Simulation summary

Formula, Symmetry, System, Method, ΔE_sub [eV]
LiRuN, P63mc, "Mn substituting for Ru, under +1.6% of biaxial strain in the (0001) plane (on the ordered crystal's own axes), 1 in 8", PET-OMat-S (machine-learned potential), -0.60